First-principles data

| Formula | Space group | Case | Theory | Remark | Result | measured |
|---|---|---|---|---|---|---|
| CaRuNiGa$_2$ | I$\bar{4}$m2 | - | MS-PBEl | - | D(E) averaged from about 0.2 eV below to about 0.2 eV above E$_F$ 0.280 states/eV per atom | - |
| AlSiS | R-3m | -0.75% biaxial strain in the (0001) plane | HLE17 | - | calculated minimum direct energy gap 2.184 eV | - |
| RbNiBiF6 | P3 | - | DFT-r2SCAN | doubtful | harmonic average of the effective mass of holes over crystal directions 8.273 mₑ | - |
| BaAl$_2$B$_2$O$_7$ | R32 | - | DFT-PBEsol | - | atomic volume 14.8 Å^3/atom | - |
| BaCd$_2$Sb | P4mm | - | PET-OMat-S (machine-learned potential) | - | stiffness matrix element C11 40.16 GPa; stiffness matrix element C12 21.94 GPa; stiffness matrix element C13 18.20 GPa; stiffness matrix element C33 26.90 GPa; stiffness matrix element C44 -0.72 GPa | - |
| Ca$_3$SnF$_2$ | Cmcm | - | PBE0+SOC | - | calculated minimum direct energy gap 2.035 eV | - |
| Ag$_2$CuSnS$_4$ | Fmm2 | - | PET-OMat-S (machine-learned potential) | - | G$_{VRH}$ 16.94 GPa; Hill-averaged Young's modulus 46.35 GPa; frequency of the highest optical mode at Γ in the computed cell 303.2 cm⁻¹; Hill-averaged Poisson ratio 0.368; polycrystalline P-wave velocity 4.101 km/s; transverse wave speed c$_T$ in a polycrystalline solid 1.873 km/s | - |
| CsNaAuBi | Ama2 | - | DFT (LDA) | - | atomic volume 34.9 Å^3/atom | - |
| ZrV$_2$Ru$_3$ | P4/mmm | - | DFT-HSE06 | - | calculated bandgap 0.00 eV | - |
| hafnium silicate | I$\bar{4}$m2 | - | DFT (LDA) | - | calculated bandgap 3.82 eV | HfSiO4 (amorphous): band gap = 6.0 eV |
| LiMoOsAl | F-43m | +2.4% biaxial strain in the (001) plane, other dimensions held | r2SCAN+SOC | - | D(E) averaged from about 0.2 eV below to about 0.2 eV above E$_F$ 0.108 states/eV per atom; elastic strain energy 20.64 meV per atom; mean in-plane stress (negative in compression) 9.498 GPa | - |
| Ga$_2$AlN$_2$P | P3m1 | ε$_{biax}$ = -1% in the (11$\bar{2}$0) plane | DFT-PBEsol | - | D(E) averaged from about 0.2 eV below to about 0.2 eV above E$_F$ 0.093 states/eV per atom; Drude plasma energy ħω_p averaged over directions 2.182 eV; direction-averaged ρλ 52.70 10⁻¹⁶ Ω m²; elastic strain energy 2.506 meV per atom; mean in-plane stress (negative in compression) -2.906 GPa | - |
| BaPt4Cd | F-43m | - | LDA (VWN) | - | D(E) averaged from about 0.2 eV below to about 0.2 eV above E$_F$ 0.758 states/eV per atom | - |
| Ti$_2$WAu | Ama2 | - | DFT-PBEsol | - | min. optical phonon freq. at Γ (imag. as negative) 75.50 cm⁻¹; λ$_{ep}$ 0.451; mean free path of electrons at 300 K 3.123 nm | - |
| Cd$_2$STe | R$\bar{3}$m | at p = 2 GPa | r2SCAN+rVV10 | without LO-TO splitting | top zone-centre optical mode 211 cm⁻¹ | - |
| K$_2$HfTaO$_6$ | Fm$\bar{3}$m | - | SevenNet-l3i5 (machine-learned potential) | - | atomic volume 13.8 Å^3/atom | - |